A (110)-oriented surface of Mo₄Nb₃W₄ (space group C2/m, #12) (t_film = 8.9 Å) was studied in GGA-PBEsol, where its E_vac − EF equals 4.48 eV.
Within HSE06 hybrid DFT, a neutral missing carbon atom (v_C) (next to 4 Si) in C₃MoSi₂ (space group P6₃mc, #186) (48-atom cell, μi = μi(pure element)) (remark: doubtful: it includes the strain energy of another functional's geometry) is found to have a defect formation enthalpy ΔHf of 2.24 eV.